Relaxed structures from a DFT study of Ce on Al's site in InAl3P4 (P-43m)

They can include metastable forms and reference structures, such as a clean host or a free molecule. Learned potentials proposed many of the starting structures, and made any amorphous part.

A periodic cell (Al17CeIn6P24, net moment 1 μB), relaxed in DD-RSH-CAM with forces of up to 0.17 eV/Å left:
48
Lattice="-5.5794 -5.5794 5.5794 -5.5794 5.5794 5.5794 -5.5794 0 -11.1589" pbc="T T T"
P -7.048 -1.456 -9.688
P -9.744 -1.53 -6.984
P -7.265 1.243 -6.866
Al -8.294 -2.823 -5.608
In -5.567 -0.057 -5.546
Al -8.452 2.752 -5.539
P -9.5 -4.307 -4.266
P -7.03 -1.489 -4.083
P -9.742 1.434 -4.073
Ce -11.186 -2.721 -2.772
Al -2.788 -0.018 -2.792
Al -8.27 0.075 -2.776
Al -11.164 2.794 -2.787
Al -5.575 -2.792 -2.749
P -7.034 -4.142 -1.454
P -12.585 1.436 -1.499
P -6.961 1.522 -1.459
P -9.69 4.12 -1.472
P -4.121 -1.451 -1.445
P -9.432 -1.265 -1.267
In -11.139 0.044 0.034
In -5.588 -0.006 0.002
Al -8.36 2.798 -0.013
Al -8.274 -2.787 0.064
P -9.669 -4.143 1.433
P -12.578 -1.52 1.399
P -7.033 4.131 1.437
P -7.009 -1.433 1.521
P -4.126 1.443 1.455
P -9.696 1.506 1.479
Al -11.12 -2.792 2.731
Al -5.627 -2.792 2.842
Al -13.863 -0.077 2.771
Al -2.885 -0.085 2.805
Al -8.37 0.032 2.79
Al -5.585 2.794 2.752
P -7.07 -4.144 4.145
P -9.733 -1.438 4.052
P -7.044 1.51 4.097
P -4.124 4.091 4.088
Al -8.465 -2.787 5.511
In -5.592 0.045 5.534
In -5.585 5.53 5.549
In -11.142 -0.005 5.572
Al -8.378 2.799 5.592
P -7.309 -1.253 6.829
P -9.775 1.524 7.041
Al -8.467 0.076 8.354

A periodic cell (Al17CeIn6P24, charge -1, net moment 2 μB), relaxed in DD-RSH-CAM:
48
Lattice="-5.5794 -5.5794 5.5794 -5.5794 5.5794 5.5794 -5.5794 0 -11.1589" pbc="T T T"
P -9.745 -1.537 -6.983
P -7.296 1.224 -6.844
Al -8.285 -2.815 -5.603
In -5.56 -0.058 -5.553
In -11.157 5.565 -5.579
Al -8.46 2.766 -5.545
P -9.467 -4.291 -4.247
P -7.021 -1.48 -4.088
P -9.738 1.44 -4.072
Al -5.572 -2.79 -2.757
Ce -11.236 -2.746 -2.774
Al -2.79 -0.015 -2.795
Al -8.27 0.067 -2.78
Al -11.168 2.793 -2.791
P -12.583 1.439 -1.496
P -6.97 1.526 -1.46
P -9.687 4.12 -1.482
P -7.021 -4.139 -1.448
P -4.12 -1.452 -1.446
P -9.415 -1.292 -1.285
In -11.136 0.008 0.005
In -5.594 -0.002 -0.005
Al -8.361 2.805 -0.013
Al -8.26 -2.786 0.07
P -9.671 -4.136 1.435
P -12.576 -1.529 1.396
P -7.033 4.13 1.444
P -1.468 -1.452 1.468
P -7.004 -1.423 1.525
P -4.133 1.44 1.453
P -9.706 1.495 1.46
Al -11.12 -2.786 2.741
Al -5.627 -2.796 2.838
Al -13.843 -0.084 2.777
Al -2.889 -0.088 2.8
Al -8.372 0.043 2.785
Al -5.584 2.789 2.761
P -7.068 -4.147 4.14
P -9.73 -1.431 4.053
P -7.041 1.499 4.106
P -4.138 4.112 4.097
Al -8.467 -2.8 5.508
In -5.583 0.038 5.548
In -11.14 -0.005 5.577
Al -8.372 2.794 5.593
P -7.336 -1.239 6.813
P -9.774 1.527 7.037
Al -8.464 0.084 8.358

A periodic cell (Al17CeIn6P24, charge -3, net moment 2 μB), relaxed in DD-RSH-CAM:
48
Lattice="-5.5794 -5.5794 5.5794 -5.5794 5.5794 5.5794 -5.5794 0 -11.1589" pbc="T T T"
P -7.048 -1.46 -9.657
P -9.722 -1.545 -6.979
P -7.329 1.332 -6.923
In -5.566 0.049 -5.66
Al -8.242 -2.8 -5.624
In -11.187 -0.071 -5.539
Al -8.488 2.772 -5.541
P -9.429 -4.314 -4.342
P -6.973 -1.447 -4.123
P -9.745 1.418 -4.083
Al -5.567 -2.792 -2.753
Al -2.802 -0.027 -2.769
Al -8.258 0.081 -2.804
Al -11.145 2.772 -2.788
Ce -10.947 -2.772 -2.635
P -7.031 -4.148 -1.452
P -12.577 1.425 -1.525
P -6.961 1.53 -1.46
P -9.683 4.112 -1.478
P -4.12 -1.467 -1.422
P -9.304 -1.172 -1.151
In -5.627 -0.023 -0.001
In -11.156 0.051 0.03
Al -8.374 2.777 -0.014
Al -8.263 -2.831 0.097
P -12.574 -1.536 1.399
P -9.684 -4.154 1.461
P -4.165 1.433 1.452
P -9.687 1.492 1.495
P -7.053 4.116 1.456
P -6.988 -1.46 1.555
Al -11.109 -2.789 2.757
Al -13.871 -0.074 2.766
Al -2.906 -0.077 2.799
Al -8.351 0.031 2.809
Al -5.608 2.771 2.777
Al -5.595 -2.816 2.85
P -7.079 -4.14 4.142
P -9.728 -1.424 4.067
P -4.16 4.1 4.1
P -7.025 1.462 4.158
Al -8.479 -2.801 5.526
In -11.15 -0.012 5.588
Al -8.365 2.789 5.61
In -5.615 5.547 5.579
P -7.251 -1.435 6.947
P -9.742 1.487 7.048
Al -8.434 0.006 8.349

A periodic cell (Al17CeIn6P24, charge -2, net moment 3 μB), relaxed in DD-RSH-CAM with forces of up to 0.24 eV/Å left:
48
Lattice="-5.5794 -5.5794 5.5794 -5.5794 5.5794 5.5794 -5.5794 0 -11.1589" pbc="T T T"
P -7.03 -1.449 -9.689
P -9.734 -1.553 -6.997
P -7.375 1.173 -6.759
In -11.14 -5.566 -5.562
Al -8.276 -2.809 -5.593
In -5.527 -0.046 -5.564
Al -8.489 2.773 -5.506
P -9.519 -4.197 -4.212
P -6.991 -1.483 -4.087
P -9.757 1.436 -4.043
Al -2.782 -0.018 -2.798
Al -8.274 0.051 -2.785
Al -11.179 2.784 -2.766
Ce -11.391 -2.755 -2.709
P -4.106 -1.461 -1.455
P -12.593 1.422 -1.483
P -6.971 1.509 -1.461
P -9.675 4.121 -1.492
P -7.008 -4.147 -1.446
P -9.427 -1.34 -1.318
In -11.106 0.005 -0.012
In -5.572 -0.006 -0.011
Al -8.357 2.797 -0.024
Al -8.258 -2.796 0.059
P -9.668 -4.128 1.443
P -12.593 -1.494 1.394
P -7.029 4.137 1.429
P -6.997 -1.419 1.512
P -9.684 1.486 1.455
P -4.125 1.452 1.458
Al -11.143 -2.784 2.726
Al -5.627 -2.796 2.827
Al -2.887 -0.098 2.792
Al -13.875 -0.031 2.763
Al -8.357 0.038 2.788
Al -11.137 2.769 2.818
Al -5.585 2.809 2.759
P -9.735 -1.443 4.031
P -7.06 -4.147 4.135
P -7.027 1.505 4.102
P -4.13 4.116 4.108
Al -8.463 -2.797 5.491
In -5.549 0.031 5.534
In -11.114 -0.008 5.57
Al -8.353 2.803 5.591
P -7.33 -1.231 6.766
P -9.758 1.528 7.035
Al -8.45 0.066 8.346

A periodic cell (Al17CeIn6P24, charge -2, net moment 1 μB), relaxed in DD-RSH-CAM:
48
Lattice="-5.5794 -5.5794 5.5794 -5.5794 5.5794 5.5794 -5.5794 0 -11.1589" pbc="T T T"
P -7.341 1.158 -6.766
Al -8.288 -2.813 -5.581
In -11.13 -5.516 -5.517
In -5.529 -0.079 -5.538
Al -8.47 2.772 -5.532
P -9.481 -4.209 -4.152
P -7.007 -1.482 -4.081
P -9.743 1.446 -4.05
Ce -11.443 -2.752 -2.767
Al -8.268 0.044 -2.776
Al -2.781 -0.016 -2.81
Al -11.19 2.788 -2.786
P -4.104 -1.458 -1.455
P -12.586 1.438 -1.47
P -6.971 1.516 -1.462
P -9.682 4.119 -1.503
P -7.001 -4.14 -1.434
P -9.444 -1.375 -1.367
In -11.112 -0.056 -0.04
In -5.58 -0.003 -0.012
Al -8.356 2.816 -0.022
Al -8.25 -2.766 0.06
P -9.66 -4.121 1.434
P -12.58 -1.525 1.393
P -9.714 1.482 1.432
P -7.025 4.127 1.434
P -1.457 -1.451 1.454
P -7.001 -1.408 1.519
P -4.117 1.442 1.456
Al -11.129 -2.776 2.741
Al -5.635 -2.805 2.829
Al -13.825 -0.073 2.779
Al -2.873 -0.096 2.793
Al -8.378 0.045 2.775
Al -11.142 2.786 2.822
Al -5.57 2.792 2.765
P -9.725 -1.446 4.048
P -7.059 -4.16 4.133
P -7.037 1.495 4.092
P -4.167 -1.553 4.164
Al -8.44 -2.817 5.504
In -5.551 0.059 5.535
In -11.116 -0.012 5.575
Al -8.356 2.777 5.593
P -7.367 -1.171 6.751
P -9.774 1.538 7.038
Al -8.455 0.109 8.363
P -9.721 -1.437 9.697

A periodic cell (Al17CeIn6P24, charge +2, net moment 1 μB), relaxed in DD-RSH-CAM:
48
Lattice="-5.5794 -5.5794 5.5794 -5.5794 5.5794 5.5794 -5.5794 0 -11.1589" pbc="T T T"
In -5.579 0.013 -11.101
P -9.675 -1.535 -7.025
P -7.124 1.388 -6.997
Al -8.347 -2.859 -5.552
In -5.567 -0.021 -5.605
Al -8.429 2.719 -5.562
P -9.692 -4.11 -4.081
P -7.006 -1.49 -4.133
P -9.736 1.391 -4.068
P -12.606 4.104 -4.097
Al -8.222 0.049 -2.823
Al -2.792 -0.035 -2.786
Al -11.177 2.765 -2.772
Al -5.58 -2.785 -2.743
Ce -11.258 -2.178 -2.705
P -7.041 -4.147 -1.459
P -12.608 1.381 -1.476
P -9.712 4.098 -1.477
P -4.106 -1.474 -1.442
P -6.978 1.481 -1.426
P -9.29 -1.175 -1.075
In -5.558 -0.024 0.011
Al -8.373 2.799 -0.026
Al -8.224 -2.885 0.145
In -11.205 0.051 0.135
P -12.663 -1.506 1.445
P -9.704 -4.161 1.459
P -6.982 -1.423 1.534
P -4.122 1.441 1.478
P -9.679 1.501 1.485
P -7.051 4.098 1.458
Al -11.165 -2.801 2.735
Al -5.612 -2.803 2.845
Al -13.97 -0.011 2.788
Al -8.375 0.007 2.793
Al -2.805 -0.047 2.795
Al -5.581 2.791 2.774
P -9.772 -1.438 4.036
P -7.047 -4.167 4.133
P -7.069 1.476 4.129
P -4.152 4.099 4.151
Al -8.526 -2.881 5.433
In -5.507 0.023 5.476
In -11.178 -0.036 5.569
Al -8.369 2.801 5.621
P -7.468 -1.151 6.64
P -9.786 1.496 7.012
Al -8.543 0.074 8.399
